Simulation summary

- freestanding ZrO2 membrane with (111) faces and 5 cation layers, derived from the monoclinic P21/c polymorph, 49 Å² surface cell, 6 H2O added to each of the top and bottom faces: r2SCAN+rVV10 (remark: this method missed its lab check) surface formation energy (mean of both faces, relative to the crystal and free H2O at 0 K) -0.67 J/m2, adsorption energy per H2O relative to the bare film (negative if favorable) -1.150 eV
- TaP (I4_1md, No. 109), freestanding 0.66 nm thick membrane with (100) surface orientation, made, 4-layer slab at 300 K, current in the [010] direction, from site projections within atomic spheres: r2SCAN fraction of the ballistic conductance carried by layer 1 from the top (Ta/P) 33.5 %, fraction of the ballistic conductance carried by layer 2 from the top (Ta/P) 16.5 %
- reaction of adsorbed Si3H8 with adsorbed I to form adsorbed SiH3SiH2SiH2 and HI on the Si-terminated (210) surface of TiSi (lattice constants b < c < a): harmonic transition-state theory on optB88-vdW//rev-vdW-DF2 (remark: the same calculation in rev-vdW-DF2 missed its lab check on barriers; an adsorbate has partly split) log10 of the forward rate constant in s⁻¹ at 200 °C, per site at unit coverages 0.6, log10 of the forward rate constant in s⁻¹ at 300 °C, per site at unit coverages 2.8, log10 of the forward rate constant in s⁻¹ at 400 °C, per site at unit coverages 4.3, base-10 logarithm of the per-site reverse rate constant in s⁻¹ at 300 °C and unit coverages 10.5
- one Sn adatom on bare c-TaN(100) (distorted), non-reacted adsorption configuration: RPBE (remark: the same calculation in r2SCAN+rVV10 missed its lab check; a soft, vacancy-free slab, unlike the real crystal) adsorption energy relative to the isolated gas-phase atom (positive = exothermic) 2.66 eV
- the gas-phase dissociation LaH(vinyl)2 → LaH(vinyl) + C2H3: B2GP-PLYP-D3(BJ)//ωB97X-D3(BJ) (remark: not checked against measurements) BDE at 0 K 3.40 eV
- the second transition state in the aqueous cleavage of the Si-O bond of SiF3-OH by OH⁻, 3 further explicit waters, etchant at 1 mol/L, associative path; at this point: Si-O forms: ωB97M-V/SMD//B3LYP-D4 Si-O WBO (bond to leaving group) 0.62, charge of the central Si in Knizia's intrinsic atomic orbital scheme 1.97 e, IAO charge on the leaving O -0.89 e, Si-O WBO (bond being formed) 0.15
- OH-terminated amorphous Al2O3 (7.2 OH nm⁻²), reaction O-[C2H6ClSi]* + MoCl5 → O-MoCl4* + [C2H6ClSi]Cl at a full inhibitor layer of dichlorodimethylsilane (bound by SiMe2Cl2 + H* → SiC2H6Cl* + HCl; 3.6 per nm²), less one molecule per cell,, surface cell area 1.11 nm²: rev-vdW-DF2//r2SCAN+rVV10 (remark: not checked against measurements; an unconfirmed saddle; one patch of a glass that a learned potential made; the slab has a lower form) ΔETS (vs. separated reactants) 0.82 eV, activation energy from the adsorbed state 1.38 eV
- Si dangling bond (backed by three O) with added H near the interface of SiO2 on Si(110), 4.3 Å into the a-SiO2 from interface 2: HSE06 (remark: one site in one model; a lower structure may be missing; this method missed its lab check) binding energy (positive if bound) relative to interstitial H 5.2 Å into the amorphous SiO2 (Fermi level at the VBM of Si) 1.88 eV, binding energy (positive if bound) relative to interstitial H 5.2 Å into the amorphous SiO2 (Fermi level at mid-gap of Si) 3.01 eV, binding energy (positive if bound) relative to interstitial H 5.2 Å into the amorphous SiO2 (Fermi level at the CBM of Si) 3.85 eV